Formula & Case & Theory & Remark & Average initial-state O 1s BE shift vs. the same atoms in the defect-free cell [eV] \\
\hline
amorphous InGaZnO₄ & 16 O atoms (those within 4 Å of the defect) at an O vacancy holding one H (charge +1; as H on metal; the missing O was bonded to 1 In, 1 Ga and 1 Zn; nearest metals In at 1.9 Å, Ga at 2.3 Å, Zn at 2.4 Å, In at 2.8 Å and In at 3.4 Å) & r2SCAN & not checked against measurements; a learned potential made the glass; without the cell's charged background, about 0.2 eV higher per unit of positive charge & 0.14 \\